| compound | symmetry | case | method | remark | surface formation energy [J/m²] |
|---|---|---|---|---|---|
| HfSiTe (100) surface | P4/nmm | 3.7 Å thick layer | RPBE | doubtful: it includes the strain energy of another functional's geometry | 1.17 |
| NiAl2 (001) surface | Immm | 8.0 Å thick layer | MACE-MPA-0 (machine-learned potential) | - | 1.30 |